Calculated properties

Formula, Space group, Functional, Result
Ac2BeO4, P21/c, DFT-r2SCAN, E_compound − E_competing phases 3 meV/atom
HfZrB2, R3m, DFT-r2SCAN, E_compound − E_competing phases 41 meV/atom
H4La3N3Sr2, I4/mmm, DFT-r2SCAN, E_compound − E_competing phases 53 meV/atom
RbTl2BSe3, P21/c, r²SCAN+rVV10, E_compound − E_competing phases 9 meV/atom
ordered Sr0.5Ca0.5PdH2, P4/mmm, DFT-r2SCAN, E_compound − E_competing phases 28 meV/atom
AcLuS3, Pnma, DFT-r2SCAN, E_compound − E_competing phases 32 meV/atom
Cu3Lu5NiY, P4mm, DFT-r2SCAN, E_compound − E_competing phases 35 meV/atom; N(E_F) 0.74 per eV per atom
Se7Zn2, C2, r²SCAN+rVV10, E_compound − E_competing phases 74 meV/atom
Pt3Hg2Pb, P6/mmm, DFT-r2SCAN, E_compound − E_competing phases -21 meV/atom
GaNbZn2, P42/mmc, DFT-r2SCAN, E_compound − E_competing phases -25 meV/atom; N(E_F) 0.21 per eV per atom
ThHg3, Fm-3m, DFT-r2SCAN, E_compound − E_competing phases 56 meV/atom; N(E_F) 0.43 per eV per atom
YAl2AsSe6, P1, r²SCAN+rVV10, E_compound − E_competing phases 40 meV/atom
La2C3, C2/m, r²SCAN+rVV10, E_compound − E_competing phases 18 meV/atom; N(E_F) 0.44 per eV per atom
BBeFO3Sn, P3, r²SCAN+rVV10, E_compound − E_competing phases 43 meV/atom
Ge4KY, P-3m1, DFT-r2SCAN, E_compound − E_competing phases 12 meV/atom; N(E_F) 0.11 per eV per atom
LiMg4Sb3, R-3m, r²SCAN+rVV10, E_compound − E_competing phases 10 meV/atom